Relaxed structures from a DFT study of Pt on Ga's site in GaAs (F-43m)

They can include metastable forms, forms that only their symmetry keeps from distorting, and reference structures, such as a clean host or a free molecule. Many lattices were held, and may come from another functional. Learned potentials proposed many of the starting structures, and made any amorphous part.

A supercell with the defect (108 As, 107 Ga and 1 Pt atoms, net moment 1 μB), relaxed in HSE06:
216
Lattice="0 0 -17.0037 17.0042 0 0 0 -17.0043 0" pbc="T T T"
Ga 2.814 -14.249 -16.984
Ga 5.654 -11.349 -17.001
Ga 2.825 -8.505 -17.001
Ga 0.004 -5.642 -17
Ga 2.817 -2.77 -16.997
Ga 5.68 -0.004 -16.996
As 7.091 -15.585 -15.584
As 12.738 -15.588 -15.588
As 4.235 -12.782 -15.583
As 15.601 -12.819 -15.606
As 9.919 -12.746 -15.589
As 1.411 -9.935 -15.593
As 7.078 -9.919 -15.588
As 12.771 -9.934 -15.591
As 4.24 -7.08 -15.587
As 9.939 -7.084 -15.591
As 15.595 -7.075 -15.593
As 7.096 -4.266 -15.586
As 1.415 -4.214 -15.588
As 12.784 -4.212 -15.598
As 4.285 -1.426 -15.564
As 9.917 -1.419 -15.587
As 15.634 -1.288 -15.601
As 1.505 -15.755 -15.498
Ga 14.152 -16.982 -14.151
Ga 0.02 -14.249 -14.19
Ga 5.681 -14.168 -14.163
Ga 11.332 -14.165 -14.172
Ga 14.19 -11.373 -14.189
Ga 2.831 -11.348 -14.173
Ga 8.505 -11.327 -14.172
Ga 0.002 -8.505 -14.179
Ga 5.662 -8.499 -14.172
Ga 11.355 -8.508 -14.177
Ga 2.828 -5.651 -14.176
Ga 8.513 -5.68 -14.171
Ga 14.182 -5.65 -14.179
Ga 5.692 -2.853 -14.161
Ga 0.007 -2.77 -14.187
Ga 11.339 -2.833 -14.173
Ga 8.505 -0.002 -14.167
Ga 2.946 -0.038 -14.058
As 9.919 -15.585 -12.753
As 1.421 -12.782 -12.769
As 12.756 -12.756 -12.756
As 7.093 -12.741 -12.752
As 4.247 -9.922 -12.757
As 9.927 -9.912 -12.757
As 15.591 -9.934 -12.771
As 1.416 -7.08 -12.764
As 7.086 -7.089 -12.754
As 12.767 -7.078 -12.766
As 9.925 -4.256 -12.756
As 15.599 -4.223 -12.772
As 4.312 -15.572 -12.692
As 15.585 -15.592 -12.732
As 4.255 -4.255 -12.749
As 1.44 -1.426 -12.719
As 7.097 -1.423 -12.745
As 12.748 -1.421 -12.747
Ga 14.178 -8.507 -11.352
Ga 0.002 -5.658 -11.35
Ga 11.334 -16.999 -11.332
Ga 2.84 -14.168 -11.323
Ga 8.505 -14.166 -11.336
Ga 14.171 -14.164 -11.328
Ga 0.003 -11.349 -11.35
Ga 5.668 -11.332 -11.336
Ga 11.342 -11.333 -11.342
Ga 2.831 -8.499 -11.342
Ga 8.505 -8.503 -11.337
Ga 5.67 -5.674 -11.333
Ga 11.343 -5.673 -11.341
Ga 2.843 -2.853 -11.312
Ga 8.511 -2.841 -11.334
Ga 14.175 -2.835 -11.336
Ga 0.007 -0.004 -11.324
Ga 5.702 -0.01 -11.302
As 1.42 -15.585 -9.913
As 7.099 -15.58 -9.905
As 12.753 -15.586 -9.917
As 4.252 -12.742 -9.911
As 9.921 -12.746 -9.923
As 15.589 -12.747 -9.917
As 1.416 -9.919 -9.926
As 7.085 -9.917 -9.918
As 12.757 -9.911 -9.928
As 4.25 -7.089 -9.918
As 9.921 -7.084 -9.921
As 15.592 -7.085 -9.935
As 1.418 -4.266 -9.908
As 7.086 -4.253 -9.918
As 12.757 -4.255 -9.922
As 4.259 -1.423 -9.907
As 9.921 -1.419 -9.918
As 15.588 -1.42 -9.915
Ga 0.001 -14.166 -8.501
Ga 5.668 -14.166 -8.499
Ga 11.335 -14.165 -8.506
Ga 2.832 -11.327 -8.499
Ga 8.502 -11.335 -8.502
Ga 14.171 -11.323 -8.505
Ga -0.002 -8.497 -8.503
Ga 5.667 -8.503 -8.498
Ga 11.338 -8.501 -8.504
Ga 2.833 -5.68 -8.491
Ga 8.503 -5.669 -8.501
Ga 14.173 -5.678 -8.509
Ga 0.002 -2.84 -8.5
Ga 5.669 -2.841 -8.493
Ga 11.339 -2.839 -8.506
Ga 2.837 -0.002 -8.499
Ga 8.501 -0.001 -8.503
Ga 14.169 -0.001 -8.502
As 4.251 -15.585 -7.085
As 9.901 -15.578 -7.103
As 15.584 -15.584 -7.09
As 1.415 -12.746 -7.085
As 7.08 -12.746 -7.082
As 12.75 -12.739 -7.096
As 4.246 -9.912 -7.076
As 9.918 -9.916 -7.086
As 15.588 -9.913 -7.082
As 1.413 -7.084 -7.065
As 7.083 -7.084 -7.083
As 12.754 -7.086 -7.086
As 4.248 -4.256 -7.079
As 9.919 -4.252 -7.085
As 15.587 -4.261 -7.089
As 1.416 -1.419 -7.087
As 7.086 -1.419 -7.083
As 12.749 -1.419 -7.09
Ga 5.672 -16.999 -5.67
Ga 2.832 -14.165 -5.672
Ga 8.498 -14.165 -5.669
Ga 14.162 -14.162 -5.683
Ga 5.662 -11.333 -5.662
Ga 11.336 -11.329 -5.668
Ga 16.999 -11.338 -5.662
Ga 8.5 -8.501 -5.666
Ga 14.173 -8.495 -5.662
Ga 5.663 -5.673 -5.661
Ga 11.336 -5.67 -5.668
Ga 2.831 -2.833 -5.665
Ga 8.498 -2.839 -5.665
Ga 14.167 -2.845 -5.681
Ga 11.3 -0.005 -5.704
Ga 17 0 -5.677
Ga 2.827 -8.508 -5.649
Ga -0.001 -5.653 -5.646
As 1.416 -15.588 -4.265
As 7.086 -15.586 -4.251
As 12.685 -15.565 -4.319
As 15.58 -12.763 -4.252
As 9.908 -12.739 -4.254
As 12.753 -4.251 -4.252
As 4.257 -1.421 -4.256
As 9.914 -1.419 -4.255
As 15.567 -1.411 -4.272
As 4.248 -12.756 -4.248
As 1.413 -9.934 -4.233
As 7.076 -9.911 -4.247
As 12.755 -9.916 -4.249
As 4.238 -7.078 -4.237
As 9.918 -7.086 -4.25
As 15.589 -7.078 -4.236
As 7.081 -4.255 -4.247
As 1.406 -4.211 -4.22
Ga 2.853 -16.982 -2.852
Ga 14.061 -0.007 -2.943
Ga 5.676 -14.164 -2.833
Ga 11.321 -14.162 -2.842
Ga 16.968 -14.225 -2.834
Ga 2.815 -11.373 -2.814
Ga 8.499 -11.323 -2.833
Ga 14.169 -11.342 -2.835
Ga 0 -8.505 -2.822
Ga 5.652 -8.507 -2.826
Ga 11.342 -8.495 -2.831
Ga 8.495 -5.678 -2.831
Ga 2.825 -5.65 -2.822
Ga 14.18 -5.647 -2.824
Ga 5.667 -2.835 -2.829
Ga 11.323 -2.845 -2.837
Ga 16.998 -2.752 -2.798
Ga 8.502 -0.001 -2.835
As 15.486 -15.693 -1.518
As 4.272 -15.592 -1.419
As 9.914 -15.584 -1.42
As 1.398 -12.819 -1.403
As 12.752 -12.763 -1.424
As 7.087 -12.747 -1.415
As 4.233 -9.934 -1.413
As 9.922 -9.913 -1.416
As 15.592 -9.935 -1.412
As 1.411 -7.075 -1.409
As 7.069 -7.085 -1.412
As 12.768 -7.078 -1.415
As 9.915 -4.261 -1.417
As 4.232 -4.223 -1.405
As 15.596 -4.211 -1.408
As 7.089 -1.42 -1.416
As 12.732 -1.411 -1.437
As 1.403 -1.288 -1.37
Pt 16.99 -16.831 -0.015
Ga 8.503 -14.166 0.001
Ga 14.17 -14.225 -0.035
Ga 0 -11.37 0
Ga 11.342 -11.338 -0.006
Ga 8.501 -8.497 -0.002
Ga 14.182 -8.505 0
Ga 5.654 -5.658 0.001
Ga 11.358 -5.653 -0.001
Ga 8.504 -2.84 0.002
Ga 14.206 -2.752 -0.006
Ga 11.327 0 -0.004
